Simulation summary

1. In3GaAs2Sb2 (space group Cm), (010) surface, 4.4 Å film: PET-MAD-S 1.6 (machine-learned potential) specific surface energy 0.44 J m-2
2. (0 0 1) rock-salt magnesium monoxide surface, film 10.4 angstroms in thickness: SevenNet-l3i5+D3(BJ) (machine-learned potential) specific surface energy 1.36 J m-2; vs measured: surface energy = 1.2 J/m² (rock-salt, (001) face)
3. (1 0 0) monoclinic Ti2BC surface (space group P21/m), film 4.4 angstroms in thickness: rev-vdW-DF2 (remark: doubtful: it includes the strain energy of another functional's geometry) specific surface energy 1.99 J m-2
4. (0 1 0) orthorhombic CoCuSi2 surface (space group Pmc21), film 5.8 angstroms in thickness: LDA (remark: doubtful: it includes the strain energy of another functional's geometry) specific surface energy 2.15 J m-2
5. HfTiN2 (space group P4/mmm), (110) surface, 8.7 Å film: r2SCAN (remark: doubtful: it includes the strain energy of another functional's geometry) specific surface energy 1.54 J m-2
6. rhombohedral sodium lanthanum oxide (NaLaO2) (space group R-3m), (11-20) surface plane, film 7.2 angstroms in thickness: PBE+D3(BJ) specific surface energy 1.28 J m-2
7. B2 GaCo (space group Pm-3m), (110) surface, 4.1 Å film: PBEsol (remark: doubtful: it includes the strain energy of another functional's geometry) specific surface energy 1.96 J m-2
8. orthorhombic iron diarsenide (FeAs2) (space group Pnnm), (1 0 0) surface plane, film 10.5 angstroms in thickness: PBEsol specific surface energy 2.38 J m-2
9. (1 1 0) tetragonal LiAgF2 surface (space group I-42d), film 5.5 angstroms in thickness: PBE specific surface energy 0.27 J m-2
10. (11-20) trigonal Hg2ZnS2Se surface (space group P3m1), film 6.2 angstroms in thickness: r2SCAN+D3(BJ)-ATM (remark: doubtful: it includes the strain energy of another functional's geometry) specific surface energy 0.35 J m-2
11. tetragonal lithium hexafluoroplatinate(IV) (Li2PtF6) (space group P42/mnm), (0 0 1) surface plane, film 4.6 angstroms in thickness: PET-MAD-S 1.6 (machine-learned potential) specific surface energy 0.43 J m-2
12. (0001) Ni3Ti-type HfPd3 surface, film 11.6 angstroms in thickness: PBE specific surface energy 1.56 J m-2